Simulation summary

We ran RPBE//rev-vdW-DF2 on the elementary step H2* → 2H* on Ru(0001) in the presence of 3.9 C2H5* per nm² (1.02 nm² cell) (remark: an adsorbed state may be short-lived) and found that its activation energy from the adsorbed reactant is 0.22 eV.

When the elementary step MoO2Cl2* → MoOCl2* + O* on H-covered Mo(321) with 10.8 preadsorbed H atoms per nm² (1.11 nm² cell) is calculated with RPBE//rev-vdW-DF2 (remark: a pose with a barely broken bond is lower; an adsorbed state may be short-lived; it may split as it lands; the layer rearranges into a higher form than its reference, and a lower one may exist), the activation energy from the adsorbed reactant is 0.35 eV.